According to DFT-PBE, HfZr$_{2}$TiO$_{8}$ (space group I$\bar{4}$) (remark: doubtful: it includes the strain energy of another functional's geometry) has an energy of mixing from Hf3TiO8 and Zr3TiO8 in the I-42m structure of 0.158 meV/atom.